First-principles data

Sr₂NiAgAl₄ (Pm) by r²SCAN -> a-axis lattice constant 4.188 Å, lattice parameter b 7.380 Å, c-axis lattice parameter 6.146 Å, density 4.181 g/cm³, avg. NN distance rNN 2.644 Å, mean Ag–neighbor distance (6 nearest neighbors) 2.639 Å
GaAl₃Sb₄ (Cc), germanium dopant on an aluminum site (Ge_Al) (site 1 of 3), 1 in 12 by r²SCAN -> a-axis lattice constant 8.751 Å, lattice parameter b 17.47 Å, c-axis lattice parameter 7.565 Å, average distance from the impurity site to the 4 nearest atoms 2.736 Å, relative variation of the volume per atom 0.543 %
Sc₅In₂N₇ (C2/m) by r²SCAN -> a-axis lattice constant 10.63 Å, lattice parameter b 3.232 Å, c-axis lattice parameter 9.682 Å
MgCd₂S₃ (P3̄m1) by HSE06 -> a-axis lattice constant 3.798 Å, c-axis lattice parameter 9.320 Å, density 4.925 g/cm³, avg. NN distance rNN 2.671 Å, shortest interatomic contact 2.629 Å